When a Ga atom (bonded to 4 O; 3.40 Å from the defect) at an O vacancy (charge +2; the missing O was bonded to 1 In, 1 Ga and 1 Zn; nearest metals In at 1.7 Å, Zn at 2.1 Å, Zn at 3.0 Å, Ga at 3.1 Å and Ga at 3.4 Å) in amorphous InGaZnO4 is calculated with LAK on r²SCAN geometries (remark: such values missed their lab check; a learned potential made the glass; includes a lasting rearrangement of the glass), the ⁷¹Ga quadrupole coupling constant (C_Q) is -13.9 MHz. We ran r²SCAN with semicore states on a Ga atom (bonded to 4 O at 1.77 to 1.90 Å) in amorphous In-Ga-Zn oxide (In:Ga:Zn = 1:3:6) (defect-free, quenched sample 4) (remark: such values missed their lab check; a learned potential made the glass) and found that its ⁷¹Ga quadrupole coupling constant (C_Q) is -16.8 MHz. We ran HSE06 on r²SCAN geometries on a Ga atom (bonded to 4 O at 1.82 to 1.89 Å) in amorphous gallium-zinc oxide (5:1 Ga:Zn) (quenched sample no. 1, free of defects) (remark: such values missed their lab check; a learned potential made the glass) and found that its ⁷¹Ga quadrupole coupling constant (C_Q) is -17.3 MHz. We ran LAK on r²SCAN geometries on a Ga atom (bonded to 4 O; 3.54 Å from the defect) at an O vacancy holding one H (charge -1; as H on metal; the missing O was bonded to 3 Ga; nearest metals Ga at 1.5 Å, Ga at 1.6 Å, Ga at 2.1 Å, Ga at 2.7 Å and Ga at 3.4 Å) in a-In–Ga–Zn–O with cation ratio In:Ga:Zn = 1:4:1 (remark: such values missed their lab check; a learned potential made the glass; metals trap two of the electrons, and in HSE06 such forms are almost never as stable as charge +1) and found that its ⁷¹Ga quadrupole coupling constant (C_Q) is 16.9 MHz. When a Ga atom (bonded to 4 O at 1.84 to 1.91 Å) in a-In–Ga–Zn–O with cation ratio In:Ga:Zn = 4:2:3 (quenched sample no. 2, free of defects) is calculated with HSE06 on r²SCAN geometries (remark: such values missed their lab check; a learned potential made the glass), the ⁷¹Ga quadrupole coupling constant (C_Q) is 18.9 MHz. We ran LAK on r²SCAN geometries on a Ga atom (bonded to 4 O; 3.78 Å from the defect) at an O vacancy holding one H (charge +1; as H on metal; the missing O was bonded to 3 In; nearest metals In at 2.0 Å, In at 2.2 Å, In at 2.5 Å, Ga at 3.4 Å and In at 3.4 Å) in amorphous In-Ga oxide (In:Ga = 1:1) (remark: such values missed their lab check; a learned potential made the glass) and found that its ⁷¹Ga quadrupole coupling constant (C_Q) is 33.6 MHz. When a Ga atom (bonded to 4 O at 1.79 to 1.89 Å) in a-In–Ga–Zn–O with cation ratio In:Ga:Zn = 1:1:4 (quenched sample no. 3, free of defects) is calculated with DFT (r2SCAN) (remark: such values missed their lab check; a learned potential made the glass; the sign means little, as η is near 1), the ⁷¹Ga quadrupole coupling constant (C_Q) is 11.0 MHz and the quadrupolar asymmetry is 0.96. When a Ga atom (bonded to 5 O; 3.44 Å from the defect) at an O vacancy holding two H (charge 0; as two H on metals; the missing O was bonded to 3 Ga; nearest metals Ga at 1.8 Å, Ga at 1.8 Å, Ga at 2.5 Å, Ga at 3.1 Å and Ga at 3.5 Å) in amorphous Ga2O3 is calculated with DFT (r2SCAN) (remark: such values missed their lab check; a learned potential made the glass), the ⁷¹Ga quadrupole coupling constant (C_Q) is 14.0 MHz and the quadrupolar asymmetry is 0.54. When a Ga atom (bonded to 5 O; 2.36 Å from the defect) at interstitial H (charge +1; as a hydroxyl; nearest metals Ga at 2.4 Å, Ga at 2.5 Å, In at 2.5 Å, Ga at 2.8 Å and Ga at 2.9 Å) in amorphous indium-gallium oxide (1:5 In:Ga) is calculated with HSE06 on r²SCAN geometries (remark: such values missed their lab check; a learned potential made the glass), the ⁷¹Ga quadrupole coupling constant (C_Q) is 23.5 MHz. When a Ga atom (bonded to 4 O; 2.42 Å from the defect) at interstitial H (charge +1; as a hydroxyl; nearest metals Zn at 2.3 Å, Ga at 2.4 Å, Ga at 2.7 Å, Zn at 2.9 Å and Zn at 3.1 Å) in a-In–Ga–Zn–O with cation ratio In:Ga:Zn = 1:1:2 is calculated with LAK on r²SCAN geometries (remark: such values missed their lab check; a learned potential made the glass; includes a lasting rearrangement of the glass), the ⁷¹Ga quadrupole coupling constant (C_Q) is 17.8 MHz. When a Ga atom (bonded to 5 O; 3.49 Å from the defect) at an O vacancy holding one H (charge -1; as H on metal; the missing O was bonded to 2 In and 1 Zn; nearest metals In at 1.6 Å, In at 2.1 Å, In at 2.2 Å, Zn at 2.6 Å and Zn at 3.1 Å) in a-In–Ga–Zn–O with cation ratio In:Ga:Zn = 3:1:1 is calculated with DFT (r2SCAN) (remark: such values missed their lab check; a learned potential made the glass; it may ionize in a larger cell; metals trap two of the electrons, and in HSE06 such forms are almost never as stable as charge +1; the sign means little, as η is near 1), the ⁷¹Ga quadrupole coupling constant (C_Q) is 22.5 MHz and the quadrupolar asymmetry is 0.95. We ran DFT (r2SCAN) on a Ga atom (bonded to 4 O; 3.80 Å from the defect) at an O vacancy holding one H (charge -1; as H on metal; the missing O was bonded to 1 Ga and 3 Zn; nearest metals Ga at 1.6 Å, Zn at 1.6 Å, Ga at 2.0 Å, Ga at 3.2 Å and Ga at 3.3 Å) in a-In–Ga–Zn–O with cation ratio In:Ga:Zn = 1:3:2 (remark: such values missed their lab check; a learned potential made the glass; it may ionize in a larger cell; metals trap two of the electrons, and in HSE06 such forms are almost never as stable as charge +1; the sign means little, as η is near 1) and found that its ⁷¹Ga quadrupole coupling constant (C_Q) is -17.0 MHz and its quadrupolar asymmetry is 0.98. When a Ga atom (bonded to 5 O; 3.54 Å from the defect) at interstitial H (charge -1; as H on metal; nearest metals In at 2.0 Å, Ga at 2.1 Å, In at 2.2 Å, Ga at 2.6 Å and Ga at 3.0 Å) in a-In–Ga–Zn–O with cation ratio In:Ga:Zn = 2:2:1 is calculated with HSE06 on r²SCAN geometries (remark: such values missed their lab check; a learned potential made the glass; usually not the lowest form at this charge), the ⁷¹Ga quadrupole coupling constant (C_Q) is -11.0 MHz. When a Ga atom (bonded to 4 O and 1 H; to 5 O without the defect; 2.08 Å from the defect) at an O vacancy holding one H (charge +1; as H on metal; the missing O was bonded to 1 In and 3 Ga; nearest metals Ga at 2.1 Å, Ga at 2.1 Å, In at 2.2 Å, Ga at 2.4 Å and Ga at 3.2 Å) in amorphous indium-gallium oxide (1:2 In:Ga) is calculated with HSE06 on r²SCAN geometries (remark: such values missed their lab check; a learned potential made the glass), the ⁷¹Ga quadrupole coupling constant (C_Q) is -17.0 MHz. We ran HSE06 on r²SCAN geometries on a Ga atom (bonded to 4 O; to 5 O without the defect; 3.01 Å from the defect) at interstitial H (charge -1; as H on metal; nearest metals In at 1.8 Å, In at 2.1 Å, Zn at 2.2 Å, Zn at 2.8 Å and Ga at 3.0 Å) in a-In–Ga–Zn–O with cation ratio In:Ga:Zn = 4:1:1 (remark: such values missed their lab check; a learned potential made the glass; the structure isn't a minimum in HSE06; usually not the lowest form at this charge) and found that its ⁷¹Ga quadrupole coupling constant (C_Q) is 24.9 MHz. When a Ga atom (with a share of the trapped electrons; neighbours O at 1.84, 1.90 and 1.99 Å; nearest metal In at 2.82 Å; 1.6 Å from the defect) at an O vacancy holding one H (charge -1; as H on metal; the missing O was bonded to 4 In; nearest metals Ga at 1.6 Å, In at 2.2 Å, In at 2.3 Å, In at 2.6 Å and In at 3.7 Å) in amorphous In-Ga oxide (In:Ga = 3:1) is calculated with DFT (r2SCAN) (remark: such values missed their lab check; a learned potential made the glass; it may ionize in a larger cell; metals trap two of the electrons, and in HSE06 such forms are almost never as stable as charge +1; the sign means little, as η is near 1), the ⁷¹Ga quadrupole coupling constant (C_Q) is 24.9 MHz and the quadrupolar asymmetry is 0.88.